| compound | space group | method | B0 [GPa] |
|---|---|---|---|
| In2LiZn | No. 166 | PBEsol | 42 |